| compound | space group | system | method | remark | result |
|---|---|---|---|---|---|
| In5N3P2 | R3m | neutral P vacancy (site 1 of 2), 30-atom cell, from the pure elements | mBEEF | doubtful: it includes the strain energy of another functional's geometry | formation enthalpy 0.62 eV |
| Sr3Bi2 | P-3m1 | Sn-on-Bi substitution, 1 of 12 replaced | DFT-HSE06 | - | total spin magnetic moment of the cell 1 μB; largest atomic spin magnetic moment 0.333 μB |
| Ca2Pt2GaSn3 | Cm | (010) surface, 6.6 Å film | DFT-r2SCAN | - | surface energy σ 0.95 J/m² |
| La2PdGa | P4/mmm | - | DFT-r2SCAN | - | calculated band gap 0.00 eV |
| Ag3Sn4(001) surface | C2/m | 5.5 Å thick layer | DFT-HSE06 | doubtful: it includes the strain energy of another functional's geometry | surface energy σ 0.56 J/m² |
| Hf5Zn(010) surface | Cmmm | 6.5 Å thick layer | EV93 | - | WF 3.42 eV |
| GeS2O8 | C2/m | N-on-O substitution (site 2 of 3), 1 of 24 replaced | HSE06+D3(BJ) | - | substitutional energy 5.18 eV |
| defect chalcopyrite MnGa2Se4 | - | Cr-on-Mn substitution, 1 of 5 replaced | DFT-r2SCAN | - | lattice constant a 5.751 angstrom; lattice constant c 10.69 angstrom; avg. dopant–NN distance (4 neighbors) 2.519 angstrom; relative change in mean atomic volume 0.251 % |
| Fe5Co2Ni | Pm | neutral Ni-on-Fe antisite defect (next to 1 Co, 5 Fe and 2 Ni), pure-element reservoirs, 32-atom supercell | DFT-PBEsol | - | formation enthalpy -0.02 eV |
| MgH4O2At2 | C2/m | N-on-O substitution, 1 of 8 replaced | HSE12 | doubtful | calculated widest band gap in the vicinity of the Fermi level 2.169 eV |
| BiPS | Pnma | - | DFT-r2SCAN | - | density of states within about 0.4 eV of the Fermi energy 0.097 states/eV per atom |
| TaNbCN | P3m1 | neutral C vacancy (site 3 of 3), 48-atom cell, from the pure elements | MACE-MPA-0 (machine-learned potential) | - | formation enthalpy 0.09 eV |
| Ru4NiSi5(100) surface | C2/m | 17.6 Å thick layer | DFT-r2SCAN | - | surface energy σ 1.50 J/m² |
| Pb2SnTeSe2 | Cm | - | DFT-PBEsol | doubtful: the gap is so narrow that the bands may be crossed or inverted | calculated band gap 0.08 eV |
| Y2Pt8P | Cm | neutral Y-on-Pt antisite defect (site 2 of 5), 33-atom simulation cell | DFT-r2SCAN | - | density of states within about 0.4 eV of the Fermi energy 0.469 states/eV per atom |
| NaMoTl2F6 | Fm-3m | Zn substituting for Tl, 1 in 8 | PBEsol+DMFT | - | maximum long-time d-shell magnetic moment in the paramagnetic phase 2.835 μB; largest equal-time local magnetic moment of any d shell 2.943 μB |